First-principles data

amorphous ZrO2 on amorphous Al2O3, O atom (bonded to 2 Al at 1.80 to 2.07 Å and 1 Zr at 2.07 Å; 3.0 Å from the defect's centre; 0.9 Å into the amorphous Al2O3 from the interface) at interstitial H (charge -1; 3.1 Å into the amorphous Al2O3 from the interface) in a stack | HSE06 (remark: one small model of the interface; includes a wider rearrangement of the stack) | ground-state IAO charge of O: -0.83 e
beta-Ga2O3 (C2/m), Ca on Ga's site next to Li on Ga's site, charge 0, spin 1/2, on the Ga site with 4 O at a mean 1.84 Å and the Ga site with 6 O at a mean 2.00 Å, about C1 symmetry, nucleus: Ga with 4 O at 1.79 to 2.00 Å, 2.77 Å from the atom with the most spin | DD-PBE0 on HSE06 geometries | ⁶⁹Ga quadrupolar coupling constant C_Q: 59.4 MHz | spin density integrated over the atom's Voronoi cell: -0.002 electrons
fluorinated monoclinic HfO₂(001) surface with 7.6 bridging F atoms per nm², intact adsorbed hexafluoroacetylacetone (enol), 0.95 nm⁻² coverage | r²SCAN on r²SCAN+rVV10 geometries (remark: one of several forms of this termination; the surface is metastable, as it has a lower form; at best metastable, as a reacted form is lower) | vacuum-level shift upon adsorption (vs. the adsorbate-free surface): -0.11 eV
hexagonal boron nitride (P6₃mc), WZ, [101̄0] tension, other σ_ij = 0 | r²SCAN (remark: not checked against measurements) | ε_eng at peak tensile stress: 11.2 %
the aqueous cleavage of the W-O bond of WO2(OH)-OWO2OH (a cluster model of WO3) by H3PO4, 2 further explicit waters, etchant at 1 mol/L, a path on which the metal first binds the new group | ωB97M-V/SMD//B3LYP-D4 (remark: this method missed its lab check; includes the metal's uptake of water; the metal may hold too few waters; forms with a further bridge, which can be much lower, were left out) | Gibbs energy change ΔG for forming the prereaction complex from the separated reactants at 25 °C: -28.1 kJ/mol | Gibbs free energy change at 25 °C from the separated reactants to transition state 1 (W-O bond-forming step): -27.0 kJ/mol | Gibbs free energy of the intermediate (bond intact, new non-water ligand on the metal) relative to the separated reactants at 25 °C: -38.3 kJ/mol | free energy of the second transition state (W–O bond breaking) relative to the isolated reactants at 25 °C: -2.8 kJ/mol | ΔG(separated reactants → product complex) at 25 °C: -17.7 kJ/mol
SiF3 adsorbed on Ru/Si-terminated CsCl-type RuSi(110) precovered with 3.1 Cl per nm², 0.97 nm² cell | rev-vdW-DF2 (remark: this method missed its lab check on clean surfaces) | formation energy relative to HF(g), SiH₄(g) and H₂(g): -4.91 eV | change in adsorption energy relative to the clean surface (positive = weaker binding): -0.07 eV
amorphous HfO2 on amorphous InGa3Zn2O8, O atom (bonded to 1 Ga at 1.96 Å, 1 Hf at 2.02 Å and 2 Zn at 2.11 to 2.14 Å; 5.0 Å from the defect's centre; 0.3 Å into the amorphous InGa3Zn2O8 from the interface) at an O vacancy (charge +2; 1.1 Å into the amorphous HfO2 from the interface) in a stack | PBEsol ΔSCF on HSE06 geometries (remark: atoms' shifts narrowly missed their lab check; one small model of the interface; includes a wider rearrangement of the stack) | defect-induced shift in the O 1s binding energy of the same atom: 1.42 eV | O 1s ΔBE, initial-state part (with defect minus without, same atom): 1.53 eV | O 1s ΔBE, final-state part (with defect minus without, same atom): -0.11 eV
Si0.5Ge0.5(100)-(2×1), with one Cl on each dimer atom, N atom (in C6H16NSi; bonded to 2 C and Si) of reacted SiH3(NiPr2) (split into C6H16ClNSi (with Cl from the slab, with no bond to the surface) and H (on Ge)), coverage 0.82 per nm² | PBEsol ΔSCF on r²SCAN+rVV10 geometries (remark: not checked against measurements; one random arrangement of the alloy; other products may be lower) | N 1s XPS chemical shift vs. the N atom bonded to 2 C and Si in the free SiH₃(NiPr₂) molecule: -0.39 eV
dissociation of adsorbed Hf(N(CH₃)₂)3(Cp) into adsorbed Hf(N(CH₃)₂)3 and adsorbed Cp on Hf/N-terminated HfN(100) | RPBE//rev-vdW-DF2 (remark: a much lower path may exist; only an estimate, as no saddle converged) | TS energy vs. gas-phase reactant: 1.77 eV
Ni impurity at the Ru(0001)/Ti(0001) CSL interface, most open Ru site, substitutional, solute density 1 per 1.01 nm², matching ratio 16:13 surface cells, θ = 13.9°, Ti strain of 2.2% and 2.2% | r²SCAN (remark: not checked against measurements; an idealized interface, with no sites tried inside the Ti) | E_seg vs. substitutional solute in bulk Ru (E_seg < 0: segregation favored): -0.64 eV
a-HfO₂ on a-SiO₂, Hf atom (bonded to 8 O at 2.03 to 2.80 Å; bonded to the added O; 2.1 Å into the amorphous HfO2 from the interface) at interstitial O (charge -2; 2.8 Å into the amorphous HfO2 from the interface) in a stack | HSE06 (remark: one small model of the interface; includes a wider rearrangement of the stack; atoms move off their sites) | ground-state IAO charge of Hf: 1.53 e
atomic N on the Ru(10-10) surface, the most weakly bound atom of an adsorbed layer of 10.1 N atoms/nm² (7 per cell), with the others left on the surface, most stable site | rev-vdW-DF2 (remark: metastable, as a structure with two adatoms bonded lies lower) | maximum host displacement Δr_max due to all N atoms in the cell: 1.03 Å | host-lattice strain energy per cell due to all N atoms: 3.02 eV
4H-carborundum, vacancy–Sc defect pair (Va_{Si}–Sc_{Si}), Si h site and Si k site, spin polarization 2 μB at q=-1, 3 μB at q=-2, metastable atomic arrangement at q=-1 | r²SCAN (remark: the same atoms are lower as another defect; may be a broken-symmetry spin state; the spin is unsure; the pair isn't bound at some charges; such energies were too low in their lab check) | vertical photoluminescence energy for electron capture at charge -1: 1.10 eV | vertical photoionization energy for electron emission from charge state -2: 1.55 eV | vertical transition energy for radiative hole capture, initial charge state -2: 1.06 eV | vertical excitation energy from the VBM to the defect level, initial charge state -1: 1.51 eV
ScF3(100) at its fivefold site, ligand transfer F* + SOCl2 → Cl* + SOFCl, which hands Cl to a top Sc atom (originally bonded to 5 F), 1.62 nm² cell | r²SCAN+rVV10 (remark: not checked against measurements) | pre-reaction adsorption energy, negative for a bound state: -1.17 eV | reaction energy ΔE = E(separated products) − E(separated reactants): -0.01 eV | E(adsorbed products) − E(separated reactants): -0.80 eV | reaction energy of the product desorption step: 0.79 eV
HfO₂:(Ba,Nb) in the polar Pca2₁ phase, on 3.12% and 6.25% of cation sites respectively, zero stress, single Hf₂₉Nb₂BaO₆₄ SQS, homogeneous polarization switching via Pbcm, O ions crossing the cation planes | HSE06 on r²SCAN+rVV10 geometries (remark: not checked against measurements) | activation barrier for ferroelectric switching: 168.6 meV per formula unit
clean (0001) surface of cobalt, C atom (in C2H6Al; bonded to 3 H and Al; C-Al 1.95 Å) of the adsorbed product of the step AlHMe2 → AlMe2* + H*, 1.19 nm⁻² coverage | r²SCAN ΔSCF on r²SCAN+rVV10 geometries (remark: not checked against measurements; the product may have lower forms) | core-level C 1s binding-energy shift (relative to C bonded to 3 H and Al in gaseous AlHMe2, after adding the adsorbate-free surface's work function): -1.44 eV | initial-state part of the C 1s shift (relative to C bonded to 3 H and Al in gaseous AlHMe2, after adding the adsorbate-free surface's work function): 0.60 eV | final-state (screening) part of the C 1s shift (relative to C bonded to 3 H and Al in gaseous AlHMe2, after adding the adsorbate-free surface's work function): -2.04 eV
CH₂C(CH₂)NH₂ on Si-terminated NiSi₂(111) with 15.6 preadsorbed Si atoms per nm², surface cell area 1.15 nm² | rev-vdW-DF2 (remark: the surface itself rearranges; the layer rearranges into a lower form than its reference) | q_Bader(ads): -0.65 e | work function change upon adsorption, ΔΦ: -1.34 eV | largest harmonic frequency of the adsorbed species: 3400 cm-1
amorphous oxide with a metal composition of In:Ga:Zn = 1:4:1, Zn atom (bonded to 4 O at 1.88 to 1.97 Å), pristine, quenched model 7 | r²SCAN (remark: such values missed their lab check; a learned potential made the glass) | C_Q(⁶⁷Zn): 14.8 MHz | asymmetry parameter η of the electric field gradient tensor: 0.46
reaction Ru(EtCp)2* → Ru(EtCp)* + (EtCp)* on Al-terminated RuAl(100) precovered with 1.2 (EtCp) per nm², surface cell area 1.61 nm² | optB88-vdW//rev-vdW-DF2 (remark: the same calculation in rev-vdW-DF2 missed its lab check on clean surfaces' barriers; the barrier may be too high, as the path starts above the reactants' lowest state; the layer rearranges into a higher form than its reference, and a lower one may exist; the search may have missed a lower arrangement of the layer; the saddle is mainly another motion than the bond's breaking) | activation barrier relative to the adsorbed reactant: 2.48 eV | TS energy vs. gas-phase reactant: 1.33 eV
amorphous In-Ga oxide (In:Ga = 1:5), O atom (neighbours Ga at 1.82 Å (which has 3 O), Ga at 1.87 Å (4 O), Ga at 1.91 Å (5 O); 3.06 Å from the defect) at an O vacancy holding one H (charge 0; as H on metal; the missing O was bonded to 1 In and 2 Ga; nearest metals Ga at 1.8 Å, Ga at 2.2 Å, In at 2.2 Å, Ga at 2.9 Å and Ga at 3.3 Å) | LAK on r²SCAN geometries (remark: a learned potential made the glass; it may ionize in a larger cell; this form is never the stable one in HSE06) | site-projected s spin magnetisation (PAW sphere): 0.006 electrons | p spin population ρ_p inside the atom's PAW sphere: 0.038 electrons
gaseous MoMe6, name: hexamethylmolybdenum | G0W0@ωB97X-D3(BJ)//ωB97X-D3(BJ) (remark: not checked against measurements) | ionization energy of occupied level 7, counted from the highest, degenerate levels grouped: 13.9 eV | ionization energy of occupied level 8, counted from the highest, degenerate levels grouped: 14.6 eV | ionization energy of occupied level 9, counted from the highest, degenerate levels grouped: 15.3 eV | ionization energy of occupied level 10, counted from the highest, degenerate levels grouped: 20.9 eV | ionization energy of occupied level 11, counted from the highest, degenerate levels grouped: 21.6 eV | ionization energy of occupied level 12, counted from the highest, degenerate levels grouped: 22.4 eV
hydroxylated α-cristobalite SiO₂(101) (single silanols, 4.9 OH/nm²), reaction Zn-O-H* + TiCl4 → Zn-O-TiCl3* + HCl (next cycle's ligand exchange; following O-H* + ZnMe2 → O-ZnMe* + CH4 and then O-ZnMe* + H2O → O-Zn(OH)* + CH4; the grafted Zn is bonded to one O and one OH of the surface), 1.63 nm² supercell | r²SCAN+rVV10 (remark: this method missed its lab check on barriers; other bonds change too) | ΔE‡ from the start of the reaction path: 0.90 eV | ΔE‡ relative to separated reactants: -0.66 eV | reverse barrier from the adsorbed products: 0.13 eV | overall ΔE‡ including the desorption step (greatest rise from any state to any that follows it): 1.12 eV
Ru substituting for Si at the coincidence interface of Si-terminated CoSi2(111) with Ru(0001), one solute atom per 0.86 nm², matched at 7:13 surface cells, rotated by 5.2°, Ru strained by 2% and 2% | r²SCAN (remark: not checked against measurements; an idealized interface, with no sites tried inside the Ru; the conductor would break within itself first) | ΔE_FS of a substitutional solute, bulk CoSi₂ site to CoSi₂ fracture surface (negative if bound): -0.79 eV
unimolecular gas-phase decomposition of TeH(NiPr₂) to TeH + NiPr₂ | r²SCAN-D4//ωB97X-D3(BJ) (remark: not checked against measurements) | bond cleavage energy at 0 K: 1.37 eV